Simulation summary

hafnium titanium carbide (HfTi4C5) (C2/m), neutral vacancy on the Ti sublattice (site 2 of 2), 30-atom supercell, referenced to the pure elements by DFT-LDA (remark: doubtful: it includes the strain energy of another functional's geometry) -> formation energy 9.42 eV
tungsten tin sulfide (WSnS4) (Pmmn) by r²SCAN+rVV10+SOC -> calculated band gap 0.00 eV
intermetallic Mg4IrRhSn2 (P-6m2), Ni incorporated on the Rh sublattice, 1-in-4 replacement by r²SCAN+rVV10 (remark: doubtful) -> substitution energy 0.72 eV
yttrium nickel antimonide (YNi2Sb2) (P4/nmm), (100) face, 4.4 Å thick layer by HSE (remark: doubtful: it includes the strain energy of another functional's geometry) -> surface energy 0.73 J/m²